compound, space group, case, functional, computed abs(Eg(G0W0) − 1.7 eV) [eV]
Na4SrSb2, R-3m, start: r²SCAN, derived from G0W0 from r2SCAN, 0.06
rhombohedral Na4SrAs2, No. 166, start: r²SCAN, derived from G0W0 from r2SCAN, 0.13
orthorhombic ZnGeAsP, No. 24, start: r²SCAN, derived from G0W0 from r2SCAN, 0.04
hexagonal BaNb2WSe6, No. 189, start: r²SCAN, derived from G0W0 from r2SCAN, 0.14